Simulation summary

Compound & Case & Functional & Remark & l = 0 component of the spin population in the atom's PAW augmentation sphere [electrons] & p-projected spin density integrated over the atomic PAW sphere [electrons] \\
\hline
low-density a-InGaZnO4 model with ρ = 4.75 g·cm⁻³ & O atom (neighbours Ga at 1.86 Å (which has 4 O), Zn at 1.95 Å (4 O), In at 2.09 Å (3 O); 3.37 Å from the defect) at an O vacancy holding one H (charge 0; as H on metal; the missing O was bonded to 2 In and 1 Ga; nearest metals Ga at 1.6 Å, In at 2.3 Å, In at 3.2 Å, Ga at 3.3 Å and In at 3.6 Å) & r2SCAN & a learned potential made the glass; this form is never the stable one in HSE06 & 0.012 & 0.062 \\